Simulation summary

Compound  Space group  System  Method  γ_surf [J m⁻²]
ScTeSe4  C2/m  (11-1) surface  rev-vdW-DF2  0.37
Ba3Si6O9N4(10-11) surface  P3, #143  -  r2SCAN meta-GGA  1.24
Zr4HfO(310) surface  C2/c, #15  -  r2SCAN meta-GGA  1.98
CdCaSeS(11-20) surface  P3m1, #156  -  r2SCAN+rVV10  0.54
NiPuC2(111) surface  Amm2, #38  -  r2SCAN meta-GGA  1.33
HgAg2GeTe3Se(110) surface  Cm, #8  -  r2SCAN+rVV10  0.36
InMgSc(21-30) surface  P63/mmc, #194  -  r2SCAN meta-GGA  1.11
Al3SmSrO7(110) surface  Cmm2, #35  -  r2SCAN meta-GGA  1.99
InCo16Si15(110) surface  Fm-3m, #225  -  r2SCAN meta-GGA  1.04
Mo6LaS8(01-12) surface  R-3, #148  -  r2SCAN meta-GGA  0.71
Ga2Ru3La5(211) surface  I213, #199  -  r2SCAN meta-GGA  0.96
WC-type VN(11-22) surface  -  -  r2SCAN meta-GGA  3.35